First-principles data

compound & space group & theory & result \\
\hline
Zn3Ta2NbF18 & Immm & DFT (r2SCAN) & mean distance from Ta to its 6 nearest neighbours 1.968 Å \\
monoclinic NbO14TaY6 & C2 & DFT (r2SCAN) & mean distance from Ta to its 6 nearest neighbours 1.982 Å; mean distance from Nb to its 6 nearest neighbours 1.981 Å \\
monoclinic C5Nb3Ta & Cm & DFT (r2SCAN) & mean distance from Ta to its 6 nearest neighbours 2.204 Å; mean distance from Nb to its 6 nearest neighbours 2.212 Å \\
monoclinic C7Hf4Ta3 & C2/m & DFT (r2SCAN) & mean distance from Ta to its 6 nearest neighbours 2.251 Å \\